Computed values

Ga2O3 in the amorphous state, Ga atom (neighbours O at 1.86, 1.87, 1.90, 1.91 and 2.22 Å; nearest metal Ga at 2.86 Å; 3.27 Å from the defect) at an O vacancy (charge +2; the missing O was bonded to 3 Ga; nearest metals Ga at 1.8 Å, Ga at 2.1 Å, Ga at 2.4 Å, Ga at 2.8 Å and Ga at 3.3 Å) | DFT-r2SCAN (remark: not checked against measurements; a learned potential made the glass; the structure isn't a minimum in HSE06; includes a lasting rearrangement of the glass; without the cell's charged background, about 0.2 eV higher per unit of positive charge; with the core hole its sign may differ) | initial-state Ga 1s binding-energy shift (relative to its element's mean in the defect-free film) 0.35 eV | initial-state Ga 1s binding-energy shift (relative to the same atom without the defect) 0.49 eV
gallium zinc oxide (amorphous, 1 Ga per 1 Zn), Ga atom (bonded to 4 O; 2.58 Å from the defect) at interstitial H (charge +1; as a hydroxyl; nearest metals Zn at 2.5 Å, Ga at 2.5 Å, Ga at 2.5 Å, Ga at 2.6 Å and Zn at 2.8 Å) | DFT-r2SCAN (remark: not checked against measurements; a learned potential made the glass; includes a lasting rearrangement of the glass; without the cell's charged background, about 0.2 eV higher per unit of positive charge; with the core hole its sign may differ) | initial-state Ga 1s binding-energy shift (relative to its element's mean in the defect-free film) 0.23 eV | initial-state Ga 1s binding-energy shift (relative to the same atom without the defect) 0.03 eV
amorphous Ga-Zn oxide (Ga:Zn = 5:1), Ga atom (bonded to 4 O; 3.97 Å from the defect) (the lower in shift of 2 such) at an O vacancy (charge 0; the missing O was bonded to 3 Ga and 1 Zn; nearest metals Ga at 1.6 Å, Ga at 1.8 Å, Ga at 2.1 Å, Zn at 2.7 Å and Ga at 3.5 Å) | DFT-r2SCAN (remark: not checked against measurements; a learned potential made the glass; with the core hole its sign may differ) | initial-state Ga 1s binding-energy shift (relative to its element's mean in the defect-free film) -0.30 eV | initial-state Ga 1s binding-energy shift (relative to the same atom without the defect) 0.05 eV
indium gallium oxide (amorphous, 1 In per 1 Ga), Ga atom (with a share of the trapped electrons; neighbours O at 1.84, 1.92 and 1.96 Å; nearest metal In at 2.62 Å; 1.5 Å from the defect) at an O vacancy holding one H (charge -1; as H on metal; the missing O was bonded to 2 In and 1 Ga; nearest metals Ga at 1.5 Å, In at 1.8 Å, In at 2.3 Å, Ga at 3.0 Å and Ga at 3.3 Å) | DFT-r2SCAN (remark: not checked against measurements; a learned potential made the glass; it may ionize in a larger cell; metals trap two of the electrons, and in HSE06 such forms are almost never as stable as charge +1; without the cell's charged background, about 0.2 eV higher per unit of positive charge; with the core hole its sign may differ) | initial-state Ga 1s binding-energy shift (relative to its element's mean in the defect-free film) 0.09 eV | initial-state Ga 1s binding-energy shift (relative to the same atom without the defect) 0.06 eV
amorphous In-Ga oxide (In:Ga = 2:1), Ga atom (neighbours O at 1.88, 1.89, 1.90 and 2.00 Å; H at 1.77 Å; nearest metal In at 2.96 Å; 1.77 Å from the defect) at interstitial H (charge -1; as H on metal; nearest metals Ga at 1.8 Å, In at 1.9 Å, Ga at 2.5 Å, Ga at 2.9 Å and Ga at 3.1 Å) | DFT-r2SCAN (remark: not checked against measurements; a learned potential made the glass; usually not the lowest form at this charge; without the cell's charged background, about 0.2 eV higher per unit of positive charge; with the core hole its sign may differ) | initial-state Ga 1s binding-energy shift (relative to its element's mean in the defect-free film) -0.10 eV | initial-state Ga 1s binding-energy shift (relative to the same atom without the defect) -0.06 eV
amorphous In-Ga-Zn-O (In:Ga:Zn = 1:4:1), Ga atom (bonded to 5 O; 2.33 Å from the defect) at interstitial H (charge -1; as a hydroxyl; nearest metals Zn at 2.3 Å, Ga at 2.3 Å, In at 2.5 Å, Ga at 2.8 Å and Ga at 3.0 Å) | DFT-r2SCAN (remark: not checked against measurements; a learned potential made the glass; metals trap two of the electrons, and in HSE06 such forms are almost never as stable as charge +1; without the cell's charged background, about 0.2 eV higher per unit of positive charge; with the core hole its sign may differ) | initial-state Ga 1s binding-energy shift (relative to its element's mean in the defect-free film) -0.26 eV | initial-state Ga 1s binding-energy shift (relative to the same atom without the defect) -0.06 eV
indium gallium oxide (amorphous, 1 In per 5 Ga), Ga atom (bonded to 5 O; 3.13 Å from the defect) at an O vacancy holding two H (charge +2; as one H on metal and a hydroxyl; the missing O was bonded to 1 In and 2 Ga; nearest metals Ga at 1.8 Å, Ga at 1.9 Å, In at 2.3 Å, Ga at 3.1 Å and Ga at 3.3 Å) | DFT-r2SCAN (remark: not checked against measurements; a learned potential made the glass; without the cell's charged background, about 0.2 eV higher per unit of positive charge; with the core hole its sign may differ) | initial-state Ga 1s binding-energy shift (relative to its element's mean in the defect-free film) 0.26 eV | initial-state Ga 1s binding-energy shift (relative to the same atom without the defect) 0.05 eV
gallium zinc oxide (amorphous, 2 Ga per 1 Zn), Ga atom (bonded to 4 O; 3.14 Å from the defect) at interstitial H (charge +1; as a hydroxyl; nearest metals Ga at 2.3 Å, Ga at 2.6 Å, Ga at 2.7 Å, Ga at 3.1 Å and Ga at 3.3 Å) | DFT-r2SCAN (remark: not checked against measurements; a learned potential made the glass; includes a lasting rearrangement of the glass; without the cell's charged background, about 0.2 eV higher per unit of positive charge; with the core hole its sign may differ) | initial-state Ga 1s binding-energy shift (relative to its element's mean in the defect-free film) 0.10 eV | initial-state Ga 1s binding-energy shift (relative to the same atom without the defect) 0.21 eV
amorphous In-Ga-Zn-O (In:Ga:Zn = 1:3:6), Ga atom (bonded to 4 O; 2.80 Å from the defect) at interstitial H (charge -1; as a hydroxyl; nearest metals Zn at 2.4 Å, Ga at 2.4 Å, Ga at 2.6 Å, Ga at 2.8 Å and Zn at 3.1 Å) | DFT-r2SCAN (remark: not checked against measurements; a learned potential made the glass; metals trap two of the electrons, and in HSE06 such forms are almost never as stable as charge +1; without the cell's charged background, about 0.2 eV higher per unit of positive charge; with the core hole its sign may differ) | initial-state Ga 1s binding-energy shift (relative to its element's mean in the defect-free film) 0.14 eV | initial-state Ga 1s binding-energy shift (relative to the same atom without the defect) -0.02 eV
amorphous In-Ga-Zn-O (In:Ga:Zn = 2:3:1), Ga atom (bonded to 5 O; 3.64 Å from the defect) at an O vacancy (charge 0; the missing O was bonded to 1 In, 2 Ga and 1 Zn; nearest metals In at 1.6 Å, Ga at 1.7 Å, Ga at 2.3 Å, Zn at 2.8 Å and Ga at 3.4 Å) | DFT-r2SCAN (remark: not checked against measurements; a learned potential made the glass; with the core hole its sign may differ) | initial-state Ga 1s binding-energy shift (relative to its element's mean in the defect-free film) -0.23 eV | initial-state Ga 1s binding-energy shift (relative to the same atom without the defect) 0.08 eV
amorphous In-Ga-Zn-O (In:Ga:Zn = 2:1:1), Ga atom (with a share of the trapped electrons; neighbours O at 1.85, 1.89 and 2.00 Å; nearest metal Ga at 2.56 Å; 1.57 Å from the defect) at an O vacancy (charge 0; the missing O was bonded to 1 In, 2 Ga and 1 Zn; nearest metals Ga at 1.6 Å, Ga at 1.6 Å, In at 2.2 Å, Zn at 2.4 Å and In at 3.7 Å) | DFT-r2SCAN (remark: not checked against measurements; a learned potential made the glass; with the core hole its sign may differ) | initial-state Ga 1s binding-energy shift (relative to its element's mean in the defect-free film) 0.58 eV | initial-state Ga 1s binding-energy shift (relative to the same atom without the defect) 0.15 eV
amorphous In-Ga-Zn oxide (In:Ga:Zn = 3:1:1), Ga atom (bonded to 4 O; 3.75 Å from the defect) at an O vacancy (charge +2; the missing O was bonded to 3 In and 1 Zn; nearest metals Zn at 2.1 Å, In at 2.3 Å, In at 2.4 Å, In at 2.6 Å and Ga at 3.8 Å) | DFT-r2SCAN (remark: not checked against measurements; a learned potential made the glass; without the cell's charged background, about 0.2 eV higher per unit of positive charge; with the core hole its sign may differ) | initial-state Ga 1s binding-energy shift (relative to its element's mean in the defect-free film) 0.39 eV | initial-state Ga 1s binding-energy shift (relative to the same atom without the defect) 0.57 eV